1. the gas-phase dissociative electron attachment e⁻ + Ru(C4H6)(CO)3 → Ru(C4H6)(CO)2⁻ + CO, ligand: butadiene: B2GP-PLYP-D3(BJ)//ωB97X-D3(BJ) (remark: not checked against measurements) thermochemical threshold energy at 0 K 0.52 eV
2. sp²-bonded a-BN, one Kr atom, at the bottleneck of one cell, in a ring of 8 B and 8 N atoms, centered 2.02 Å from the nearest atom of the unperturbed glass, shortest contact Kr–B 2.48 Å: PBE0-D3(BJ) on r2SCAN+rVV10 geometries (remark: not checked against measurements; the glass is a bond-switching model) barrier to permeation (highest point of the easiest path through the glass, relative to the free gas) 2.62 eV, barrier to diffusion (highest point of the easiest path through the glass, relative to the lowest site) 2.31 eV